Q: What does HSE06-D3(BJ)//r2SCAN+rVV10 give for the reaction Si-H* + GeCl4 → Si-GeCl3* + HCl on Si(110), with one H on each top Si atom (1.25 nm² cell) (remark: not checked against measurements)?
A: The ΔE, separated reactants → adsorbed products is -0.46 eV, the overall reaction energy, separated reactants to separated products is -0.19 eV and the desorption energy of the gaseous by-product is 0.26 eV.

Task: estimate the r2SCAN+rVV10 result for the reaction O-H* + HfCl4 → O-HfCl3* + HCl at a full inhibitor layer of pyridine (bound by pyridine → C5H4N* + H*; 2.0 per nm²) on OH-terminated a-MoO3 (4.1 OH/nm²) as a model for molybdenum native oxide (A = 1.46 nm² per cell) (remark: not checked against measurements; a structure isn't fully relaxed; one patch of a glass that a learned potential made).
Answer: ΔE, separated reactants → adsorbed products -1.39 eV

Q: What does r2SCAN+rVV10 give for the reaction C5H14NSi* → CH2* + C4H12NSi* at a full inhibitor layer of (dimethylamino)trimethylsilane (bound by SiMe3(NMe2) → SiC5H14N* + ½ H2; 1.9 per nm²) on pristine Ru(0001) (A = 1.57 nm² per cell) (remark: this method missed its lab check on layers' densities and losses; the products may lie far above their lowest places)?
A: The reaction energy with products adsorbed is -0.25 eV.

Task: estimate the rev-vdW-DF2//r2SCAN+rVV10 result for the reaction MoCl5 → MoCl4* + Cl* at a full inhibitor layer of phenylphosphonic acid (bound by PhPO3H2 → PC6H6O3* + ½ H2; 4.5 per nm²) on bare TiN(100) (1.78 nm² cell) (remark: not checked against measurements; a product has no bond to the surface, and might desorb).
Answer: ΔE, separated reactants → adsorbed products -1.26 eV

Task: estimate the rev-vdW-DF2//r2SCAN+rVV10 result for the reaction HfCl4 → HfCl3* + Cl* at a full inhibitor layer of aniline (bound by aniline → C6H6N* + H*; 3.6 per nm²) on clean CoSi2(111) whose top three atomic planes are Si, Co and Si, in that order (A = 1.10 nm² per cell) (remark: not checked against measurements).
Answer: ΔE, separated reactants → adsorbed products 0.12 eV

Task: estimate the optB88-vdW//r2SCAN+rVV10 result for the reaction O-H* + MoO2Cl2 → O-MoO2Cl* + HCl at a full inhibitor layer of phenylphosphonic acid (bound by PhPO3H2 + OH* → PC6H6O3* + H2O; 3.4 per nm²) on amorphous SiO2 with 4.1 OH per nm² (1.45 nm² cell) (remark: not checked against measurements; a surface atom is drawn up, over an unknown barrier; one patch of a glass that a learned potential made; the slab has a lower form).
Answer: ΔE, separated reactants → adsorbed products 0.54 eV and overall reaction energy, separated reactants to separated products 0.57 eV

Q: What does ωB97M-V//r2SCAN+rVV10 give for the reaction O-H* + Hf(NMe2)4 → O-Hf(NMe2)3* + HNMe2 (Hf(NMe2)4 = tetrakis(dimethylamido)hafnium) at a full inhibitor layer of (3-aminopropyl)triethoxysilane (bound by APTES + H* → SiC7H18NO2* + C2H6O; 1.7 per nm²) on amorphous HfO2 with 6.7 OH per nm² (1.19 nm² cell) (remark: not checked against measurements; one patch of a glass that a learned potential made)?
A: The ΔE, separated reactants → adsorbed products is -0.36 eV.

Task: estimate the optB88-vdW//r2SCAN+rVV10 result for the reaction O-H* + HfCp2Cl2 → O-Hf(C5H5)2Cl* + HCl (HfCp2Cl2 = dichlorobis(cyclopentadienyl)hafnium) on disordered RuO2 layer on Ru(0001), with 3.8 OH per nm² (a model of ruthenium's native oxide) (A = 1.57 nm² per cell) (remark: not checked against measurements; its electronic state is in doubt; one patch of a glass that a learned potential made).
Answer: ΔE, separated reactants → adsorbed products -1.11 eV, overall reaction energy, separated reactants to separated products -0.55 eV and desorption energy of the gaseous by-product 0.56 eV

Q: What does rev-vdW-DF2//r2SCAN+rVV10 give for the reaction MoO2Cl2 → MoO2Cl* + Cl* at a full inhibitor layer of butylphosphonic acid (bound by BuPO3H2 → PC4H10O3* + ½ H2; 4.8 per nm²), less one molecule per cell, on pristine Pt(111) (A = 1.67 nm² per cell) (remark: not checked against measurements; the reference layer relaxed to a lower form)?
A: The ΔE, separated reactants → adsorbed products is -1.05 eV.

Task: estimate the optB88-vdW//r2SCAN+rVV10 result for the reaction O-H* + MoO2Cl2 → O-MoO2Cl* + HCl at a full inhibitor layer of butylphosphonic acid (bound by BuPO3H2 → PC4H10O3* + H*; 2.8 per nm²) on (0001) surface of wurtzite CoO bearing 5.7 bridging OH groups per square nanometre, representing cobalt native oxide (A = 1.40 nm² per cell) (remark: not checked against measurements; other bonds change too; this method nearly closes the oxide's gap).
Answer: ΔE, separated reactants → adsorbed products -1.00 eV and overall reaction energy, separated reactants to separated products -0.49 eV

Task: estimate the HSE06-D3(BJ)//r2SCAN+rVV10 result for the reaction C5H7O2* + H2O → Hacac + OH* at a full inhibitor layer of acetylacetone (enol) (bound by Hacac + OH* → C5H7O2* + H2O; 3.6 per nm²) on amorphous Al2O3 with 7.2 OH per nm² (1.11 nm² cell) (remark: r2SCAN+rVV10 missed its lab check on layers' densities and losses; one patch of a glass that a learned potential made; the slab has a lower form).
Answer: overall reaction energy, separated reactants to separated products 0.15 eV

Q: What does rev-vdW-DF2//r2SCAN+rVV10 give for the reaction O-H* + HfCl4 → O-HfCl3* + HCl at a full inhibitor layer of trimethoxy(propyl)silane (bound by Si(nPr)(OMe)3 + H* → SiC5H13O2* + CH4O; 2.0 per nm²) on amorphous WO3 with an OH density of 4.1 nm⁻², as a model of native W oxide (A = 1.46 nm² per cell) (remark: not checked against measurements; one patch of a glass that a learned potential made)?
A: The ΔE, separated reactants → adsorbed products is -0.17 eV and the overall reaction energy, separated reactants to separated products is 0.07 eV.

Task: estimate the optB88-vdW//r2SCAN+rVV10 result for the reaction Ru(tmm)(CO)3 → C7H5O3Ru* + H* (by C-H scission; Ru(tmm)(CO)3 = tricarbonyl(trimethylenemethane)ruthenium) on H/Co(0001) (θ = 1 ML, fcc hollows) (A = 0.84 nm² per cell) (remark: not checked against measurements).
Answer: ΔE, separated reactants → adsorbed products 1.70 eV

Task: estimate the HSE06-D3(BJ)//r2SCAN+rVV10 result for the reaction Mo(PhEt)(PhEt·H)* + H2 → Mo(PhEt·H)(H2)* + PhEt (with the co-reactant's H-H bond parted) on β-Si3N4(0001) with 6.0 OH and 6.0 NH per nm², carrying the product of O-H* + Mo(PhEt)2 → O-Mo(PhEt)(PhEt·H)* (A = 1.50 nm² per cell) (remark: not checked against measurements; the reference surface relaxed to a lower form; the slab has a lower form; the surface rearranged as it relaxed).
Answer: overall reaction energy, separated reactants to separated products 0.38 eV

Task: estimate the optB88-vdW//r2SCAN+rVV10 result for the reaction HfCl4 → HfCl3* + Cl* at a full inhibitor layer of pinacolborane (bound by HBpin → BC6H12O2* + ½ H2; 2.7 per nm²) on pristine W(110) (A = 1.48 nm² per cell) (remark: not checked against measurements; the inhibitors move aside, over an unknown barrier).
Answer: ΔE, separated reactants → adsorbed products -0.24 eV

Task: estimate the r2SCAN+rVV10 result for the reaction Co(CO)3(NO) → Co(CO)3* + NO* at a full inhibitor layer of butanethiol (bound by BuSH → C4H9S* + ½ H2; 6.1 per nm²), less one molecule per cell, on pristine Cu(111) (A = 1.48 nm² per cell) (remark: not checked against measurements).
Answer: ΔE, separated reactants → adsorbed products 0.80 eV

Q: What does rev-vdW-DF2//r2SCAN+rVV10 give for the reaction Hf(OiPr)4 → Hf(OiPr)3* + OiPr* (Hf(OiPr)4 = tetraisopropoxohafnium) on bare TaN(100) (cubic, distorted) (A = 1.54 nm² per cell) (remark: not checked against measurements; a structure isn't fully relaxed; its electronic state is in doubt; the ideal slab's distortion is peculiar to this cell)?
A: The ΔE, separated reactants → adsorbed products is -3.22 eV.

Task: estimate the r2SCAN+rVV10 result for the reaction Ru(PhEt)(Et-chd) → C16H21Ru* + H* (by C-H scission, with further changes of bonds; Ru(PhEt)(Et-chd) = (1-ethyl-1,4-cyclohexadiene)(ethylbenzene)ruthenium) on bare TiSi2 (C54) (001) (A = 1.57 nm² per cell) (remark: not checked against measurements; other bonds change too; the slab has a lower form).
Answer: ΔE, separated reactants → adsorbed products -2.96 eV

Q: What does rev-vdW-DF2//r2SCAN+rVV10 give for the reaction Mo(CO)6 → MoC6O6* (in which the surface's O-H bond parts) on hydroxylated wurtzite ZnO(0001), with 5.6 bridging OH per nm² (1.08 nm² cell) (remark: not checked against measurements; the polar slab has an unscreened field)?
A: The energy of the adsorbed products relative to the separated reactants, with surface annealing is -1.14 eV.

Task: estimate the rev-vdW-DF2//r2SCAN+rVV10 result for the reaction Mo(PhEt)* + H2 → MoH(PhEt·H)* on AlN(0001), with NH2 on three in four of the top Al atoms and NH3 on the rest, carrying the product of Mo(PhEt)2 → Mo(PhEt)* + PhEt (1.00 nm² cell) (remark: not checked against measurements; its electronic state is in doubt; the path runs on past a lower product; the polar slab has an unscreened field; the precursor's own reaction is doubtful; the reference surface relaxed to a lower form).
Answer: ΔE, separated reactants → adsorbed products 0.69 eV

Q: What does HSE06-D3(BJ)//r2SCAN+rVV10 give for the reaction MoCl5 → MoCl4* + Cl* at a full inhibitor layer of aniline (bound by aniline + OH* → C6H6N* + H2O; 3.3 per nm²) on hydroxyl-covered hexagonal La2O3(0001) (OH coverage 10.0 nm⁻²) (A = 1.20 nm² per cell) (remark: not checked against measurements; a surface atom is drawn up, over an unknown barrier; other bonds change too; the inhibitors move aside, over an unknown barrier; the slab has a lower form; the surface has many forms, and lower ones may exist)?
A: The ΔE, separated reactants → adsorbed products is -1.10 eV.

Task: estimate the rev-vdW-DF2//r2SCAN+rVV10 result for the reaction Si-H* + MoOCl4 → Si-Cl* + MoHOCl3 on (2×1)-reconstructed Si0.5Ge0.5(100) with each dimer atom capped by one H (A = 1.22 nm² per cell) (remark: not checked against measurements; one random arrangement of the alloy).
Answer: ΔE, separated reactants → adsorbed products -0.41 eV, overall reaction energy, separated reactants to separated products -0.21 eV and desorption energy of the gaseous by-product 0.19 eV